{"formula": "(10-1) BiGe3Te6 surface", "sg": "P21/m", "xc": "r²SCAN+rVV10", "remark": "perhaps lowered by a distortion", "surface energy [J/m2]": 0.25}
{"formula": "(010) ordered Ga0.125Al0.875N surface", "sg": "Cm", "xc": "r2SCAN", "surface energy [J/m2]": 3.30}
{"formula": "(151) FeMnB3 surface", "sg": "Cmcm", "xc": "r2SCAN", "surface energy [J/m2]": 2.10}
{"formula": "(100) Ir5Mo3 surface", "sg": "Amm2", "xc": "r2SCAN", "surface energy [J/m2]": 2.73}
{"formula": "MoBe12", "sg": "I4/mmm", "case": "(100) surface", "xc": "r2SCAN", "surface energy [J/m2]": 2.47}
{"formula": "(11-3) MoVO2 surface", "sg": "Pc", "xc": "r²SCAN+U+rVV10", "surface energy [J/m2]": 1.58}
{"formula": "(110) TiO2-II surface", "xc": "r2SCAN", "surface energy [J/m2]": 1.12, "experiment": "TiO2 (rutile, P42/mnm): mean surface energy = 2.2 J/m² (anhydrous surface)"}
{"formula": "(100) Ru2O5 surface", "sg": "C2/c", "xc": "r2SCAN", "surface energy [J/m2]": 1.10}
{"formula": "(111) Al2FeVHf2 surface", "sg": "Amm2", "xc": "r2SCAN", "surface energy [J/m2]": 2.16}
{"formula": "(110) BeCoTa4 surface", "sg": "I422", "case": "no spin", "xc": "r2SCAN", "surface energy [J/m2]": 2.91}
{"formula": "Rb3SbS3", "sg": "P213", "case": "(111) surface", "xc": "r2SCAN", "surface energy [J/m2]": 0.27}
{"formula": "Mg3MoO6", "sg": "R-3", "case": "(01-12) surface", "xc": "r²SCAN+rVV10", "surface energy [J/m2]": 1.28}
{"formula": "(010) GaZn2AgO4 surface", "sg": "Pmn21", "xc": "r2SCAN", "surface energy [J/m2]": 0.94}
{"formula": "(110) Al2MgSiN4 surface", "sg": "Pmn21", "xc": "r2SCAN", "surface energy [J/m2]": 2.14}
{"formula": "LuGe2", "sg": "Cmcm", "case": "(021) surface", "xc": "r2SCAN", "surface energy [J/m2]": 1.07}
{"formula": "(010) CdHg2Te3 surface", "sg": "Cc", "xc": "r²SCAN+rVV10", "surface energy [J/m2]": 0.29}
{"formula": "(110) TeSe4 surface", "sg": "Cc", "xc": "r²SCAN+rVV10", "surface energy [J/m2]": 0.19}
{"formula": "(13-3) GaCu2Te3 surface", "sg": "Cc", "xc": "r2SCAN", "surface energy [J/m2]": 0.42}
{"formula": "(021) VIn7Cu8Se8S8 surface", "sg": "C2", "xc": "r2SCAN", "surface energy [J/m2]": 0.46}
{"formula": "(11-1) InCd2Sb5 surface", "sg": "C2/m", "xc": "r²SCAN+rVV10", "remark": "perhaps lowered by a distortion", "surface energy [J/m2]": 0.45}
{"formula": "RbPrO2", "sg": "R-3m", "case": "(0001) surface", "xc": "r2SCAN", "surface energy [J/m2]": 0.56}
{"formula": "(151) C49 TiSi2 surface", "xc": "r2SCAN", "surface energy [J/m2]": 1.75}
{"formula": "(011) Mo3N2 surface", "sg": "Immm", "xc": "r²SCAN+rVV10", "surface energy [J/m2]": 2.56}
{"formula": "(11-20) BiZnCs surface", "sg": "P-6m2", "xc": "RPBE", "surface energy [J/m2]": 0.15}
{"formula": "(021) Hg2Rh2B surface", "sg": "Cmcm", "xc": "r2SCAN", "surface energy [J/m2]": 0.65}
{"formula": "(111) L21 GaZrNi2 surface", "case": "no spin", "xc": "PBEsol", "surface energy [J/m2]": 2.09}
{"formula": "(10-11) hexagonal HfB2 surface", "xc": "r²SCAN+rVV10", "surface energy [J/m2]": 3.36}
{"formula": "(001) HgWTi2 surface", "sg": "P4/mmm", "xc": "r2SCAN", "surface energy [J/m2]": 1.47}
{"formula": "(100) Mn5V3Ti4 surface", "sg": "Amm2", "xc": "r2SCAN", "surface energy [J/m2]": 2.57}
{"formula": "(010) Ba3O surface", "sg": "Cmme", "xc": "r2SCAN", "surface energy [J/m2]": 0.26}
{"formula": "(001) AlGaAsP surface", "sg": "I212121", "xc": "r2SCAN", "surface energy [J/m2]": 1.07}
{"formula": "(20-1) Zr2ON2 surface", "sg": "C2/m", "xc": "r2SCAN", "surface energy [J/m2]": 1.22}